Simulation summary

According to SCAN, KRb₃Na₂Ir₂Br₁₂ (Cm) has a calculated lowest direct bandgap of 2.088 eV.

At the r2SCAN level, Ag8Ga (I4/mmm) shows a cell volume per atom of 17.2 Å³ per atom.

At the r2SCAN level, Zn₄ScGaO₇ (P6₃/mmc) shows an effective mass of electrons of 0.30 m₀.

At the HSE06 level, HfAlNbN₃ (P3̄m1) (33% unlike-species pairs, P3̄m1 ordering) shows a DOS within ~0.4 eV of EF of 0.212 states/eV per atom.

At the PBEsol level, LuNi5 (P6/mmm) shows a calculated energy band gap of 0.00 eV.

At the r2SCAN level, Mo₂SnB (R3m) (at the lattice parameters of Mo₂SnC) shows a DOS within ~0.2 eV of EF of 0.567 states/eV per atom and an avg. Fermi velocity vF of 4.229 10⁵ m/s.

At the PBEsol level, Zr₂Ni₄GaSb (P3̄m1) shows a softest optical mode frequency at q = 0 (negative if unstable) of 102.9 cm-1.

According to r2SCAN, LaHfNO₂ (Pmma) (P = 5 GPa) has a harmonic average of the effective mass of holes over crystal directions of 0.627 m₀.

At the PBEsol level, Ba2SrLu4O9 (R32) shows a calculated energy band gap of 3.01 eV.

At the PET-OMAD-S (machine-learned potential) level, CaAlGe (P6̄m2) shows a cell volume per atom of 22.2 Å³ per atom.

At the MACE-MPA-0 (machine-learned potential) level, CsY₅S₈ (C2/m) shows a bulk modulus B0 of 35 GPa.

At the PBEsol level, BaTa₂S₆ (C2/m) shows a calculated lowest direct bandgap of 1.177 eV.

According to r2SCAN, Rb2CaPbBr6 (Fm-3m) has a cell volume per atom of 39.2 Å³ per atom.

According to r2SCAN, Hg4Se3Te (R3m) (-2% biaxial strain in the (0001) plane) has a strain energy Es of 6.236 meV/atom and an average in-plane stress (tensile positive) of -1.588 GPa.

At the LDA level, In4SbAs3Si4S4 (R3m) (remark: doubtful: it includes the strain energy of another functional's geometry) shows an E_form of -0.11 eV/atom.

At the r²SCAN+D4 level, C10Br8 (P21/c) shows a calculated lowest direct bandgap of 2.077 eV.